Computed values

r²SCAN predicts that Cd at a substitutional site (Cd_Al) in aluminum in I4/mmm, tetragonal (1 out of 36) has a density of states within about 0.4 eV of the Fermi level of 0.380 states/eV per atom.
HSE gives BaSr2Hf3O9 in P4/mmm, tetragonal a theoretical widest gap near the Fermi level of 5.256 eV and a theoretical gap between filled and empty levels of 5.256 eV.
DFT-LDA gives CdCuSi2P4 in I-4, tetragonal a theoretical band gap of 0.0 eV.
GGA-PBEsol predicts that the (110) surface of Ca3Zn2Ga in P4/mmm (5.1 Å film) has a surface energy of 0.7 J/m2.